First-principles data

1. Sr$_3$Pt$_2$Ga$_3$ (Cmcm): r2SCAN meta-GGA per-atom electron population of the occupied Pt(5d) states 9.2, occupied Pt 5d band center relative to the Fermi level -3.36 eV, per-atom electron population of the occupied Ga(4s) states 1.5, occupied Ga 4s band center relative to the Fermi level -6.12 eV, per-atom electron population of the occupied Ga(4p) states 2.5, occupied Ga 4p band center relative to the Fermi level -2.23 eV
2. VSbSe$_3$ (Pnma): r2SCAN+rVV10 per-atom electron population of the occupied V(3d) states 3.7, occupied V 3d band center relative to the valence band maximum -1.70 eV, per-atom electron population of the occupied Sb(5s) states 1.9, occupied Sb 5s band center relative to the valence band maximum -8.93 eV, per-atom electron population of the occupied Sb(5p) states 2.5, per-atom electron population of the occupied Se(4p) states 4.5
3. YMgAgGa (F-43m): r2SCAN meta-GGA per-atom electron population of the occupied Y(4d) states 2.5, occupied Y 4d band center relative to the Fermi level -2.38 eV, per-atom electron population of the occupied Ag(4d) states 9.8, occupied Ag 4d band center relative to the Fermi level -5.41 eV, per-atom electron population of the occupied Ga(4s) states 1.4, occupied Ga 4s band center relative to the Fermi level -6.49 eV
4. C$_{16}$H$_{14}$Ag$_4$I$_5$N (Pc): r2SCAN+rVV10 per-atom electron population of the occupied Ag(4d) states 9.9, occupied Ag 4d band center relative to the valence band maximum -3.00 eV, per-atom electron population of the occupied C(2p) states 2.7, occupied C 2p band center relative to the valence band maximum -5.60 eV, per-atom electron population of the occupied N(2p) states 2.6, occupied N 2p band center relative to the valence band maximum -7.00 eV
5. Ra2NH (P-3m1): r2SCAN+rVV10 per-atom electron population of the occupied N(2p) states 4.8, occupied N 2p band center relative to the valence band maximum -0.51 eV, per-atom electron population of the occupied H(1s) states 1.7, occupied H 1s band center relative to the valence band maximum -2.66 eV
6. Gd$_4$SiCl$_6$ (Pbam): r2SCAN+rVV10 per-atom electron population of the occupied Cl(3p) states 5.4, occupied Cl 3p band center relative to the Fermi level -5.69 eV
7. KGa(PO4)F (Pna21): r2SCAN meta-GGA per-atom electron population of the occupied P(3p) states 1.1, occupied P 3p band center relative to the valence band maximum -4.71 eV, per-atom electron population of the occupied O(2p) states 5.0, occupied O 2p band center relative to the valence band maximum -2.40 eV, per-atom electron population of the occupied F(2p) states 5.6, occupied F 2p band center relative to the valence band maximum -3.76 eV
8. SrGa$_3$ (P6$_3$/mmc): r2SCAN meta-GGA per-atom electron population of the occupied Ga(4s) states 1.3, occupied Ga 4s band center relative to the Fermi level -5.45 eV, per-atom electron population of the occupied Ga(4p) states 2.2, occupied Ga 4p band center relative to the Fermi level -2.89 eV
9. Ca5Si2O8(SO4) (Pnma): r2SCAN meta-GGA per-atom electron population of the occupied Si(3p) states 0.9, occupied Si 3p band center relative to the valence band maximum -3.36 eV, per-atom electron population of the occupied S(3p) states 1.2, occupied S 3p band center relative to the valence band maximum -7.29 eV, per-atom electron population of the occupied O(2p) states 5.2, occupied O 2p band center relative to the valence band maximum -2.39 eV
10. NiAuGa (Cmcm): r2SCAN meta-GGA per-atom electron population of the occupied Ga(4p) states 2.4, occupied Ga 4p band center relative to the Fermi level -4.30 eV
11. FeSb$_3$(PO$_4$)$_4$ (Pm): r2SCAN+U per-atom electron population of the occupied Fe(3d) states 5.6, occupied Fe 3d band center relative to the valence band maximum -7.32 eV, per-atom electron population of the occupied Sb(5s) states 1.7, occupied Sb 5s band center relative to the valence band maximum -6.48 eV, per-atom electron population of the occupied Sb(5p) states 1.3, occupied Sb 5p band center relative to the valence band maximum -5.34 eV
12. Hg$_3$MoSe$_2$F$_6$ (P-1): r2SCAN+U per-atom electron population of the occupied F(2p) states 5.6, occupied F 2p band center relative to the valence band maximum -4.22 eV
13. Rb$_3$Np$_3$ZrSe$_8$ (R-3m): r2SCAN+rVV10 per-atom electron population of the occupied Se(4p) states 4.7, occupied Se 4p band center relative to the valence band maximum -2.89 eV
14. Ta$_3$MoMn$_8$ (P3m1): r2SCAN meta-GGA per-atom electron population of the occupied Ta(5d) states 4.1, occupied Ta 5d band center relative to the Fermi level -2.25 eV, per-atom electron population of the occupied Mo(4d) states 5.4, occupied Mo 4d band center relative to the Fermi level -2.14 eV, per-atom electron population of the occupied Mn(3d) states 5.7, occupied Mn 3d band center relative to the Fermi level -2.88 eV
15. AgCu$_2$F$_8$ (P2$_1$/c): r2SCAN meta-GGA per-atom electron population of the occupied Ag(4d) states 9.2, occupied Ag 4d band center relative to the valence band maximum -2.11 eV, per-atom electron population of the occupied Cu(3d) states 8.8, occupied Cu 3d band center relative to the valence band maximum -2.58 eV, per-atom electron population of the occupied F(2p) states 5.6, occupied F 2p band center relative to the valence band maximum -2.85 eV
16. HfNi5As (P4/mmm): r2SCAN meta-GGA per-atom electron population of the occupied As(4p) states 3.9, occupied As 4p band center relative to the Fermi level -5.38 eV
17. Y$_3$Ni$_2$Si$_4$ (C2/m): r2SCAN meta-GGA per-atom electron population of the occupied Y(4d) states 2.1, occupied Y 4d band center relative to the Fermi level -2.47 eV, per-atom electron population of the occupied Ni(3d) states 8.9, occupied Ni 3d band center relative to the Fermi level -2.06 eV, per-atom electron population of the occupied Si(3p) states 3.1, occupied Si 3p band center relative to the Fermi level -3.06 eV
18. YMg$_4$Au (P-62m): r2SCAN meta-GGA per-atom electron population of the occupied Y(4d) states 2.7, occupied Y 4d band center relative to the Fermi level -1.41 eV, per-atom electron population of the occupied Au(5d) states 9.7, occupied Au 5d band center relative to the Fermi level -5.21 eV
19. KSbOSe (Cc): r2SCAN+rVV10 per-atom electron population of the occupied O(2p) states 5.0, occupied O 2p band center relative to the valence band maximum -3.73 eV, per-atom electron population of the occupied Se(4p) states 4.8, occupied Se 4p band center relative to the valence band maximum -1.29 eV
20. SrCaCrF$_7$ (Pnma): r2SCAN+U per-atom electron population of the occupied Cr(3d) states 3.8, occupied Cr 3d band center relative to the valence band maximum -2.01 eV, per-atom electron population of the occupied F(2p) states 5.7, occupied F 2p band center relative to the valence band maximum -3.41 eV
21. potassium μ-oxo-bis(pentachlororuthenate(IV)) (I4/mmm): r2SCAN+rVV10 per-atom electron population of the occupied Cl(3p) states 5.5, occupied Cl 3p band center relative to the valence band maximum -2.38 eV
22. Ba$_5$AuZn$_4$ (P4/mmm): r2SCAN meta-GGA per-atom electron population of the occupied Ba(5p) states 6.0, occupied Ba 5p band center relative to the Fermi level -14.14 eV, per-atom electron population of the occupied Au(5d) states 9.9, occupied Au 5d band center relative to the Fermi level -4.45 eV, per-atom electron population of the occupied Zn(3d) states 10, occupied Zn 3d band center relative to the Fermi level -7.21 eV
23. CsCuScTe$_3$ (P2$_1$/m): r2SCAN+rVV10 per-atom electron population of the occupied Te(5s) states 1.8, occupied Te 5s band center relative to the Fermi level -10.65 eV, per-atom electron population of the occupied Te(5p) states 4.7, occupied Te 5p band center relative to the Fermi level -2.05 eV
24. La$_4$CuIn$_{12}$ (Im-3m): r2SCAN meta-GGA per-atom electron population of the occupied In(5s) states 1.1, occupied In 5s band center relative to the Fermi level -5.40 eV, per-atom electron population of the occupied In(5p) states 1.9, occupied In 5p band center relative to the Fermi level -2.75 eV